{"compound": "AuTiZr2", "space_group": "P4/mmm, no. 123", "method": "DFT (PBEsol)", "bulk modulus [GPa]": 125}
{"compound": "ordered Ga0.5Al0.5As0.75Sb0.25", "space_group": "C2, no. 5", "method": "PET-OMAD-S+D3(BJ) (machine-learned potential)", "bulk modulus [GPa]": 66}
{"compound": "CdPb4Se5", "space_group": "R-3m, no. 166", "method": "GFN1-xTB (tight binding)", "bulk modulus [GPa]": 73}
{"compound": "Eu2HfZrP4", "space_group": "P2/m", "method": "DFT (r2SCAN)", "remark": "not the ground state", "bulk modulus [GPa]": 89}
{"compound": "AuNb6Ta", "space_group": "Pm-3, no. 200", "method": "DFT (PBEsol)", "bulk modulus [GPa]": 195}
{"compound": "RuTi5", "space_group": "P4/mmm, no. 123", "method": "PET-MAD-S 1.6 (machine-learned potential)", "bulk modulus [GPa]": 105}
{"compound": "ZrSn3O8", "space_group": "Pmmm", "method": "DFT (PBEsol)", "bulk modulus [GPa]": 195}
{"compound": "ordered CaAuAs0.5Sb0.5", "space_group": "P3m1, no. 156", "method": "hybrid DFT (HSE06)", "bulk modulus [GPa]": 55}
{"compound": "Ba2HfOS3", "space_group": "Immm, no. 71", "method": "PBEsol+U", "bulk modulus [GPa]": 76}
{"compound": "Nb3MoV8", "space_group": "P-4m2", "method": "DFT (PBEsol)", "bulk modulus [GPa]": 208}
{"compound": "AlIn2Pd9", "space_group": "Immm, no. 71", "method": "DFT (PBEsol)", "bulk modulus [GPa]": 178}
{"compound": "AsIrSr", "space_group": "P63/mmc, no. 194", "method": "DFT (PBEsol)", "bulk modulus [GPa]": 90}